1. BaAu<sub>2</sub>Zn<sub>3</sub> [P6/mmm]: r2SCAN imaginary part of the interband dielectric function at 3 eV 5.3, imaginary part of the interband dielectric function at 5 eV 5.4
2. ordered SrCu<sub>3</sub>Ga<sub>0.5</sub>Al<sub>0.5</sub> [R-3m]: r2SCAN 3p-projected electron count per Al site in the occupied bands 3.1, occupied Al 3p band center relative to the Fermi level -2.51 eV